At the SevenNet-0 (machine-learned potential) level, Na<sub>2</sub>IrO<sub>3</sub> in C2/m (+2.4% uniaxial strain along [010]) shows a strain energy of 2.267 meV per atom and an axial stress under uniaxial loading (tensile positive) of 2.596 GPa. At the DFT-HSE06 level, GeSiCSn in P3m1 (+0.8% biaxial strain in the (0001) plane) (remark: doubtful: it includes the strain energy of another functional's geometry) shows a strain energy of 4.981 meV per atom. According to PBE+D3(BJ), InGa<sub>2</sub>As<sub>3</sub> in I-4m2 (-1.2% biaxial strain in the (001) plane) has a strain energy of 2.223 meV per atom and a mean in-plane stress σ<sub>∥</sub> (positive = tensile) of -1.166 GPa. According to DFT-PBEsol, Ta<sub>2</sub>O<sub>5</sub> in Cmmm (+0.8% uniaxial strain along [010]) has a strain energy of 0.689 meV per atom and an axial stress under uniaxial loading (tensile positive) of 2.130 GPa. According to DFT-r2SCAN, anatase-type ZrO<sub>2</sub> in I4<sub>1</sub>/amd (+2% biaxial strain in the (001) plane, other dimensions held) has a strain energy of 14.82 meV per atom and a mean in-plane stress σ<sub>∥</sub> (positive = tensile) of 7.936 GPa. According to DFT-PBEsol, ordered Ge<sub>0.375</sub>Si<sub>0.625</sub> in Amm2 (+2% biaxial strain in the (100) plane, other dimensions held) has a strain energy of 10.53 meV per atom and a mean in-plane stress σ<sub>∥</sub> (positive = tensile) of 3.859 GPa. According to PET-OMAD-S (machine-learned potential), Pd<sub>5</sub>PtGe<sub>3</sub> in Amm2 (+3% biaxial strain in the (001) plane) has a strain energy of 11.36 meV per atom and a mean in-plane stress σ<sub>∥</sub> (positive = tensile) of 3.924 GPa. At the PET-MAD-S 1.6 (machine-learned potential) level, Chevrel-phase LiMo<sub>6</sub>Se<sub>8</sub> in R-3 (-4.5% biaxial strain in the (0001) plane, other dimensions held) shows a strain energy of 23.59 meV per atom and a mean in-plane stress σ<sub>∥</sub> (positive = tensile) of -4.591 GPa.